Computed values

With DFT (PBEsol), we obtain for a neutral Mg vacancy defect (VMg) (next to 12 Mg) in BiMg<sub>14</sub>Mn (P-6m2) (32-atom host supercell, chemical potentials taken from the elemental phases) (remark: doubtful) a formation energy of 0.79 eV.